Q: What does AM05 give for Li8Ag4BiSb3 (P-43m) (remark: doubtful: it includes the strain energy of another functional's geometry)?
A: The mixing energy relative to Li$_{2}$AgBi and Li$_{2}$AgSb in the F$\bar{4}$3m structure is 1.571 meV atom⁻¹.